Task: estimate the r2SCAN+U result for WMoO4 (P-6m2).
Answer: calculated band gap 0.33 eV

Q: What does r2SCAN give for the (111) Co₄MnY surface (F-43m)?
A: The surface energy is 1.90 J/m².

Q: What does r2SCAN give for PaNbO5 (Pnma)?
A: The calculated band gap is 2.83 eV.

Q: What does r2SCAN+rVV10 give for In₂GeO₂N₂ (Imma)?
A: The formation energy is -0.90 eV per atom.

Task: estimate the r2SCAN result for face-centered cubic Cd.
Answer: net magnetic moment 0.00 μB per atom

Task: estimate the HSE06 result for Bi2In2Te5 (P-3m1).
Answer: calculated least direct gap 0.61 eV

Task: estimate the HSE06 result for Pt₂ZnS₃ (I-4m2).
Answer: net magnetic moment 0.00 μB per atom

Q: What does r2SCAN give for Mg₃N₂ (Pbcn) (temperature: 300)?
A: The lattice thermal conductivity along c at 300 K by the Boltzmann equation in r2SCAN is 10.57 W/(m K).